Simulation summary

* C14 NbCo2 (space group P63/mmc): r²SCAN density ρ 8.91 g/cm³, signed distance to the hull of all other phases (positive above) 17 meV/atom, crystal binding energy relative to isolated atoms 5.36 eV/atom, density of states at the Fermi level 1.17 per eV per atom
* IrAgPb (space group Pnma, #62): r²SCAN density ρ 14.22 g/cm³, crystal binding energy relative to isolated atoms 3.90 eV/atom, density of states at the Fermi level 0.46 per eV per atom